Calculated properties

r2SCAN + Boltzmann transport run on S/NiAl(100) (CsCl type, Al termination, 1 adatom/cell), 131 Å² surface cell (remark: this method missed its lab check on pure metals) finished: non-specularity 1 − p of electron scattering (0 if specular) = 0.193, slope of film resistivity versus inverse thickness per surface, thick-film limit = 2.20 μΩ cm nm, diffuse scattering cross section per defect = 22.4 Å², increase in ρt over the clean surface, normalized to 1 defect per nm² = 2.55 μΩ cm nm
r2SCAN + Boltzmann transport run on fcc Cu(100) after random deposition of 10.8 O atoms per nm² and a subsequent anneal, mean of 2 samples, 102 Å² surface cell (remark: this method missed its lab check; some of the deposited atoms didn't stay) finished: non-specularity 1 − p of electron scattering (0 if specular) = 0.504, slope of film resistivity versus inverse thickness per surface, thick-film limit = 5.76 μΩ cm nm
PBEsol + Boltzmann transport run on bcc W(100) after random deposition of 8.1 C atoms/nm² and subsequent annealing, mean of 2 samples, 161 Å² surface cell (remark: the same calculation in r2SCAN missed its lab check; the bare face reconstructs in this cell) finished: non-specularity 1 − p of electron scattering (0 if specular) = 0.786, slope of film resistivity versus inverse thickness per surface, thick-film limit = 13.61 μΩ cm nm
PBEsol + Boltzmann transport run on fcc Ir(111) roughened by 0.25 monolayer of its own atoms on random lattice sites, mean of 2 samples, 102 Å² surface cell (remark: the same calculation in r2SCAN missed its lab check) finished: non-specularity 1 − p of electron scattering (0 if specular) = 0.834, slope of film resistivity versus inverse thickness per surface, thick-film limit = 4.90 μΩ cm nm
LAK + Boltzmann transport run on Al-terminated fluorite AuAl2(111) with a flat, clean surface, cut with its top layer 0.87 Å above the next (Au) layer, primitive surface cell (remark: the same calculation in r2SCAN missed its lab check on pure metals) finished: non-specularity 1 − p of electron scattering (0 if specular) = 0.556, slope of film resistivity versus inverse thickness per surface, thick-film limit = 11.28 μΩ cm nm, diffuse fraction (1 − p) for the unrelaxed atomic positions, 0 for mirror-like reflection = 0.582, thickness-normalized surface resistivity contribution, Δρ·t per surface, thick film, hypothetical perfectly diffuse surface = 20.30 μΩ cm nm
LAK + Boltzmann transport run on RuAl(110) (CsCl structure) roughened with 0.75 ML of native adatoms randomly placed on lattice sites, mean of 2 samples, 101 Å² surface cell (remark: the same calculation in r2SCAN missed its lab check on pure metals) finished: non-specularity 1 − p of electron scattering (0 if specular) = 0.819, surface-scattering contribution to the resistivity–thickness product per surface, thick-film limit, averaged over current directions = 8.97 μΩ cm nm, resistivity increase due to surface scattering times film thickness, per surface, for thick films carrying current along [001] = 5.07 μΩ cm nm, resistivity increase due to surface scattering times film thickness, per surface, for thick films carrying current along [1-10] = 12.88 μΩ cm nm
LAK + Boltzmann transport run on thin melt-quenched Ru film on fcc Cu(111), layer of 30 atoms per nm², mean of 2 samples, 89 Å² surface cell (remark: the same calculation in r2SCAN missed its lab check; a learned potential made the layer; so thin a layer can crystallize, which makes the result depend on the cell) finished: non-specularity 1 − p of electron scattering (0 if specular) = 0.696, slope of film resistivity versus inverse thickness per surface, thick-film limit = 8.17 μΩ cm nm
PBEsol with spin–orbit coupling + Boltzmann transport run on P21/m AuAl(010) with one adsorbed N atom per cell, 160 Å² surface cell, cell with β = 92° (remark: the same calculation in r2SCAN missed its lab check on pure metals; includes a change of the whole surface's reconstruction; a wider cell would probably scatter more) finished: non-specularity 1 − p of electron scattering (0 if specular) = 0.487, surface-scattering contribution to the resistivity–thickness product per surface, thick-film limit, averaged over current directions = 10.21 μΩ cm nm, resistivity increase due to surface scattering times film thickness, per surface, for thick films carrying current along [100] = 11.67 μΩ cm nm, added resistivity times thickness per surface of a thick film (current perpendicular to [100]) = 8.77 μΩ cm nm, diffuse scattering cross section per defect = 42.3 Å², increase in ρt over the clean surface, normalized to 1 defect per nm² = 8.86 μΩ cm nm